Calculations on a Zn atom (bonded to 4 O at 1.95 to 2.18 Å) in gallium zinc oxide (amorphous, 1 Ga per 2 Zn) (quenched structure 4, no defects) with HSE06 on r2SCAN geometries (remark: such values missed their lab check; a learned potential made the glass) yield a zinc-67 quadrupolar coupling C_Q of 20.3 MHz.

With r2SCAN+rVV10, we obtain for the band of the torsion of CH3 bonded to N (mixed with the skeletal bend at Hf bonded to five N; rock of CH3 bonded to N; one mode per cell) at the reacting site after the step N-H* + Hf(NMe2)4 → N-Hf(NMe2)3* + HNMe2 on (10-10) surface of AlN with one NH2 group bonded to each outermost aluminum and one hydrogen atom to each outermost nitrogen (simulation cell of 0.9 nm²) (remark: noisy force constants; the product may have lower forms; less sure, as it couples to atoms that were held) a share of the assigned vibration in the band of 42 %.

With TASK on r2SCAN+rVV10 geometries, we obtain for 2H-MoSe2 (P63/mmc) with V on 4.17% of the Mo sites (6.7×10²⁰ cm⁻³) (bulk layered crystal, periodic array of neutral dopants, at the undoped r2SCAN+rVV10 lattice, no spin-orbit coupling) (remark: not checked against measurements) a number of mobile holes per impurity atom of 1.

Calculations on a Ga atom (bonded to 5 O; 2.55 Å from the defect) at interstitial H (charge -1; as a hydroxyl; nearest metals Ga at 2.3 Å, Ga at 2.5 Å, Ga at 2.5 Å, Ga at 2.6 Å and Ga at 2.7 Å) in amorphous In-Ga-Zn-O (In:Ga:Zn = 1:4:1) with LAK on r2SCAN geometries (remark: such values missed their lab check; a learned potential made the glass; it may ionize in a larger cell; metals trap two of the electrons, and in HSE06 such forms are almost never as stable as charge +1) yield a ⁷¹Ga quadrupole coupling constant (C_Q) of -10.7 MHz.

With r2SCAN ΔSCF on r2SCAN+rVV10 geometries, we obtain for a Ti atom (in C6H15O3Ti; bonded to 3 O, and to 2 O of the surface) of the adsorbed product of the step O-Ti(OiPr)3* + H2O → O-Ti(OH)(OiPr)2* + iPrOH (earlier: Ti(OiPr)4 binds at O-H and loses OiPr as iPrOH) on amorphous InGaZnO4 surface at a coverage of 6.9 OH per nm² (adsorbed at an areal density of 0.86/nm²) (remark: its lab check passed, but had no case like this; one small patch, and a learned potential made the glass; the surface is metastable, as it has a lower form; its calibration, in a metal, may not carry over; the product may have lower forms; less sure for a transition metal in a compound) a Ti 2p3/2 core-level binding energy (CLBE, from the surface's pre-adsorption vacuum level, aligned to one measured peak) of 462.23 eV.

Calculations on Rh on Hf's site in HfO2 (P42/nmc) with r2SCAN with HSE06 band edges yield a ZPL of the conduction-band-to-defect transition (initial charge state 0) of 3.76 eV, a structural relaxation energy after a defect of charge 0 captures an electron of 0.94 eV, a mean energy of the phonons coupled to electron capture by a center of charge 0 of 72 meV, a classical electron capture barrier ΔEb (initial charge 0) of 2.13 eV and an emission FWHM at 300 K for electron capture in charge state 0 of 0.65 eV.

With detailed balance with unit sticking on rev-vdW-DF2, we obtain for HCl adsorbed on Al-terminated Ni2Al3(10-11) (remark: this method missed its lab check on binding energies; some starts fell apart, so it may be short-lived) a common logarithm of the desorption rate coefficient k_des in s⁻¹ at 200 °C of 11.2, a common logarithm of the desorption rate coefficient k_des in s⁻¹ at 300 °C of 11.6 and a common logarithm of the desorption rate coefficient k_des in s⁻¹ at 400 °C of 11.8.

Calculations on an F atom (bonded to Ti, and to Ir of the surface; F-Ti 1.93 Å, F-surface Ir 2.14 Å) of intact adsorbed TiF4 on p(2×2)-O/Ir(111) (0.25 ML, fcc hollow) (adsorbed at an areal density of 0.98/nm²) with r2SCAN ΔSCF on r2SCAN+rVV10 geometries (remark: not checked against measurements; partly dissociated, with a bond stretched by over 18%; a bond of the surface opens) yield a F 1s BE shift (after adding the work function of the surface without adsorbates, reference: F attached to Ti in TiF4 vapor) of -3.49 eV, a F 1s BE shift, initial-state part (adsorbate-free surface WF added, reference: F bonded to Ti in gas-phase TiF4) of -0.45 eV and an electronic relaxation part of the work-function-corrected fluorine 1s XPS shift vs. F attached to Ti in TiF4 vapour (Φ of the adsorbate-free surface added) of -3.04 eV.

Calculations on breakdown of CH2CNCCH already adsorbed on Co/Si-terminated CoSi2(110) into CHCN* and CH2C* with optB88-vdW//rev-vdW-DF2 (remark: the same calculation in rev-vdW-DF2 missed its lab check; the barrier may be far too high, as the path may not begin at the reactant's lowest pose) yield a reaction barrier measured from the adsorbed reactant of 1.48 eV and a transition-state level on the energy profile, with the gas-phase reactant as zero of -2.47 eV.

With r2SCAN+rVV10, we obtain for a surface Zn atom (bonded to 3 O and 2 F; 1.4 Å below the adsorbate-free surface's top heavy atom) beside intact adsorbed aniline on fluorinated wurtzite ZnO(10-10), with 11.9 F per nm² (coverage 0.75 per nm²) (remark: the surface is metastable, as it has a lower form; a bond of the surface opens) a shortest Zn–O bond length of 1.94 angstrom, a maximum Zn–O bond length of 2.23 angstrom, a shortest Zn–F bond length of 1.99 angstrom and a maximum Zn–F bond length of 2.09 angstrom.

With r2SCAN, we obtain for O diffusion along the Σ9 (114)[1-10] symmetric tilt grain boundary in bcc Nb (remark: this method missed its lab check) a segregation energy from the energetically most favorable site in bulk niobium (negative if exothermic) of 0.13 eV.

With r2SCAN, we obtain for S solute at the (11-22)[1-100] symmetrical tilt grain boundary in hcp Ru (Ru substitutional site, 1.2 Å off the boundary plane, 1 solute/0.95 nm²) (remark: this method missed its lab check) a ΔE_seg (bulk Ru substitutional reference, negative = exothermic segregation) of -0.89 eV.